| compound | space group | case | lab value | functional | result |
|---|---|---|---|---|---|
| Cr2VI6 | C2/m | - | - | r²SCAN+U+rVV10 | n(Cr 3d) per atom summed over filled states 4.7; VBM-referenced center of mass of the occupied Cr 3d partial DOS -2.41 eV; n(V 3d) per atom summed over filled states 3.7; VBM-referenced center of mass of the occupied V 3d partial DOS -1.42 eV; n(I 5p) per atom summed over filled states 5.4; VBM-referenced center of mass of the occupied I 5p partial DOS -3.19 eV |
| YFe11Si | C2/m | - | - | DFT (r2SCAN) | n(Y 4d) per atom summed over filled states 2.3; barycentre of the filled part of the Y 4d band referenced to the Fermi energy -2.40 eV; n(Fe 3d) per atom summed over filled states 6.8; barycentre of the filled part of the Fe 3d band referenced to the Fermi energy -2.48 eV; n(Si 3p) per atom summed over filled states 3.3; barycentre of the filled part of the Si 3p band referenced to the Fermi energy -4.24 eV |
| Dy2O3 | R-3c | - | Dy2O3 (Ia-3): shear modulus 65 GPa (ceramic, 298 K, extrapolated to zero porosity), Young's modulus 160 GPa (ceramic), Poisson's ratio 0.313 (293 K), bulk modulus 150 GPa (293 K); Dy2O3 (cubic, Ia-3): density 8120 kg/m³ | DFT (r2SCAN) | elastic shear modulus 67.4 GPa; Young's modulus of elasticity 176 GPa; transverse contraction ratio 0.31; crystallographic density Dx 8.55 g/cc; hydrostatic bulk modulus 148 GPa; universal elastic anisotropy index 0.21 |
| Ac2AuAs2O | C2/m | - | - | DFT (r2SCAN) | average Bader charge of Ac 2.00 e; average Bader charge of Au -0.60 e; average Bader charge of As -0.97 e; average Bader charge of O -1.45 e |
| CuSbSe2 | Pm | - | - | r²SCAN+rVV10 | B/G 1.81; longitudinal wave velocity 3.13 km/s; transverse speed of sound 1.77 km/s; mean sound velocity vm 1.96 km/s; TD 200 K; κL,min 0.43 W/(m·K) |
| Ho2O2(CN2) | P-3m1 | - | - | DFT (r2SCAN) | bulk elastic modulus 137 GPa |
| ZrAl2 | P63/mmc | - | ZrAl2 (C14, MgZn2 type Laves phase, P63/mmc): density 4.56 g/cm³ (calculated from X-ray cell) | DFT (r2SCAN) | elastic shear modulus 99.0 GPa; Young's modulus of elasticity 234 GPa; transverse contraction ratio 0.18; crystallographic density Dx 4.57 g/cc; hydrostatic bulk modulus 122 GPa; universal elastic anisotropy index 0.03 |
| NaCrHfS4 | P2/m | - | - | DFT (r2SCAN) | average volume per atom 21.7 Å³/atom |
| Y3PtSi3 | Imm2 | - | - | DFT (r2SCAN) | total spin magnetic moment with spin-orbit coupling 0.16 μB per formula unit |
| K2PtF6 | P-3m1 | - | - | DFT (r2SCAN) | Bader volume averaged over K sites 18.3 Å^3; Bader volume averaged over Pt sites 12.2 Å^3; Bader volume averaged over F sites 13.9 Å^3 |
| Ca2RuRhGe2 | P-4m2 | - | - | DFT (r2SCAN) | single-crystal elastic constant C11 173 GPa; single-crystal elastic constant C12 52.9 GPa; single-crystal elastic constant C13 44.6 GPa; single-crystal elastic constant C33 94.4 GPa; single-crystal elastic constant C44 37.3 GPa; single-crystal elastic constant C66 80.9 GPa |
| Fe2Rh5Ir | I4/mmm | Ir-193 Mossbauer data | - | DFT (r2SCAN) | isomer shift at Ir nuclei with respect to a metallic Ir absorber 0.80 mm/s |
| Sr3Mg8Zn3 | Immm | - | - | DFT (r2SCAN) | reflectance at 450 nm 68 %; reflectance at 550 nm 74 %; reflectance at 633 nm 74 %; reflectance at 650 nm 74 % |
| Rb2SrV4O12 | P4/nbm | - | - | DFT (r2SCAN) | single-crystal elastic constant C11 78.5 GPa; single-crystal elastic constant C12 33.9 GPa; single-crystal elastic constant C13 26.9 GPa; single-crystal elastic constant C33 69.6 GPa; single-crystal elastic constant C44 22.7 GPa; single-crystal elastic constant C66 24.4 GPa |
| YMn2PN | Cmcm | - | - | DFT (r2SCAN) | main component Vzz of the EFG tensor at Y 5.73 ×10²¹ V/m²; ηQ(Y) 0.01; main component Vzz of the EFG tensor at Mn -4.33 ×10²¹ V/m²; ηQ(Mn) 0.01; magnitude of CQ(Mn) 34.5 MHz; highest nuclear quadrupole resonance frequency of manganese 10.4 MHz |
| ZrSiTe | P4/nmm | - | - | r²SCAN+rVV10 | g(EF) 0.21 per eV per atom |